Simulation summary

HISS run on an O vacancy with added H near the interface of Al2O3 on cation-terminated In0.5Ga0.5As(001), 0.1 Å into the In0.5Ga0.5As from interface 1, the upper cation-terminated (001) face of In0.5Ga0.5As against Al2O3 (remark: one site in one model; one charge is only metastable; the passivant doesn't stay bonded at the defect; the same calculation in HSE06 missed its lab check) finished: defect transition level (+1/0) above EV of In0.5Ga0.5As = 1.35 eV, defect transition level (+1/-1) above EV of In0.5Ga0.5As = 1.27 eV, defect transition level (0/-1) above EV of In0.5Ga0.5As = 1.19 eV
HISS run on In-vacancy defect near the interface of pseudomorphically strained In0.5Ga0.5As on InP(001), 8.1 Å into the In0.5Ga0.5As from interface 1, at a site bonded to 4 As (remark: one site in one model; a metastable level in HSE06; the defect moves or rebonds away from this site; not converged with the cell's size; the same calculation in HSE06 missed its lab check) finished: defect transition level (+2/+1) above EV of In0.5Ga0.5As = 0.05 eV